{"compound": "the reaction Mo(NH2)I* → Mo(NH2)* + I* on Mo/N-terminated β-Mo2N(001)", "method": "r²SCAN+rVV10//rev-vdW-DF2", "remark": "the same calculation in rev-vdW-DF2 missed its lab check; the program warned about an electronic state", "activation barrier from the adsorbed reactant [eV]": 0.31}
{"compound": "reaction MoO2(CH3C(O)CC(CH3)O)(acac)* → MoO2(acac)* + CH3C(O)CC(CH3)O* on Mo(110)", "system": "acac: acetylacetonate", "method": "r²SCAN+rVV10//rev-vdW-DF2", "remark": "the same calculation in rev-vdW-DF2 missed its lab check; close to its periodic image, so may depend on the cell's size; the barrier may be too low, as DFT didn't follow the whole path; the barrier may be far too high, as the path may not begin at the reactant's lowest pose", "activation barrier from the adsorbed reactant [eV]": 0.92}